formula	symmetry	functional	real part of the relative permittivity at 633 nm	ε″(633 nm)
antiperovskite Mn3PtN	Pm-3m	r2SCAN	7.6	23